Simulation summary

With optB88-vdW, we obtain for a ZrV4Ru5(110) slab (P4/mmm, #123) (film thickness 6.3 Å) an electronic DOS in a window of about ±0.2 eV centered on the Fermi energy of 1.003 states/eV per atom.
Calculations on Pt on the Ni site (Pt_Ni) (next to 6 Fe, 4 Mn and 4 Ni) in MnFe3Ni2 (P4mm, #99) (25% Pt doping) with PBEsol yield a lattice constant a of 2.837 Å, a cell length c of 8.784 Å, a ⟨dNN⟩ (dopant site, 14-fold coordination) of 2.698 Å and a change in cell volume per atom of 4.041 %.
Calculations on a clinopyroxene NaScGe2O6(001) slab (film thickness 10.7 Å) with HSE06 yield a conduction band minimum below the vacuum level of 3.48 eV.
Calculations on an Ag3Zn2F8(010) slab (C2/m, #12) (film thickness 9.6 Å) with HSE12s yield an electronic DOS in a window of about ±0.2 eV centered on the Fermi energy of 0.322 states/eV per atom.
Calculations on a SrMg2PtGa(100) slab (I4mm, #107) (film thickness 6.6 Å) with HISS+SOC yield a computed bandgap of 0.00 eV.
With PET-OMat-S (machine-learned potential), we obtain for As on the S site (As_S) (site 4 of 4) in TaW3S8 (Imm2, #44) (sublattice concentration 1/16) (remark: doubtful: it includes the strain energy of another functional's geometry) an energy of substitution of 2.11 eV.
Calculations on NbIr3Al2 (P4/mmm, #123) with PBEsol yield a cell volume per atom of 14.1 Å^3/atom.
With HSE06@PBE, we obtain for an ordered Ga0.5Al0.5N(100) slab (Pca21, #29) (film thickness 8.2 Å) an ionisation energy of 6.50 eV.
Calculations on Mg6SSe5 (P31m) with r²SCAN yield a cell volume per atom of 25.5 Å^3/atom.
With DD-r2SCANH, we obtain for a neutral vacancy on the Sc sublattice (V_Sc) (site 2 of 2) in Sc3GaAl2N6 (P-3m1, #164) (48-atom simulation cell) a computed ε(lowest unoccupied) − ε(highest occupied) of 0.000 eV, a net magnetic moment of the simulation cell (spin only) of 1 Bohr magnetons and a largest local magnetic moment (spin contribution) of 0.198 Bohr magnetons.
Calculations on AgAlSiTe2Se2 (C2, #5) with TASK (remark: doubtful) yield an effective mass of electrons of 0.71 m_e.
Calculations on TiMo8 (C2/m) with PBEsol yield a cell volume per atom of 15.3 Å^3/atom.
Calculations on Ti2CoIrAs2 (P-4m2) with HSE06 yield a Voigt–Reuss–Hill shear modulus of 87.83 GPa, a Young's modulus (Voigt–Reuss–Hill average) of 228.3 GPa, an enthalpy of mixing ΔH_mix from the F-43m end members TiIrAs and TiCoAs of 28.59 meV atom⁻¹, a ν (Hill average) of 0.300, a polycrystalline longitudinal sound velocity of 5.889 km/s and a polycrystalline shear wave velocity of 3.148 km/s.
With optB88-vdW, we obtain for an Al2B2N3As(010) slab (Cm, #8) (film thickness 6.6 Å) (remark: doubtful: it includes the strain energy of another functional's geometry) a γ_surf of 1.08 J/m2.
With rMS-RPBEl, we obtain for BaSrPt (P3m1, #156) an electronic DOS in a window of about ±0.4 eV centered on the Fermi energy of 0.489 states/eV per atom.
With SCAN, we obtain for Ni on the Cu site (Ni_Cu) in AuCu2InSn4 (P-3m1, #164) (sublattice concentration 1/8) (remark: doubtful: it includes the strain energy of another functional's geometry) an energy of substitution of -0.52 eV.